Simulation summary

We ran a constant relaxation time in r²SCAN with spin-orbit coupling on InRhRuTi (No. 166) (temperature: 300) and found that its Seebeck coefficient without doping at 300 K is -5 μV/K.
We ran a constant relaxation time in PBEsol with spin-orbit coupling on AlHoSiO (No. 129) (temperature: 300) and found that its Seebeck coefficient without doping at 300 K is 44 μV/K.
When AuCaAs (No. 216) (temperature: 300) is calculated with a constant relaxation time in r²SCAN with spin-orbit coupling, the Seebeck coefficient without doping at 300 K is -65 μV/K.
We ran a constant relaxation time in r²SCAN with spin-orbit coupling on Hg3Te2S (No. 44) (temperature: 300) and found that its Seebeck coefficient without doping at 300 K is -39 μV/K.
When ordered HgTe0.75Se0.25 (No. 215) (temperature: 300) is calculated with a constant relaxation time in r²SCAN with spin-orbit coupling, the Seebeck coefficient without doping at 300 K is -44 μV/K.
When Bi2SCl (R-3m) (temperature: 300) is calculated with a constant relaxation time in r²SCAN with spin-orbit coupling, the Seebeck coefficient without doping at 300 K is 20 μV/K.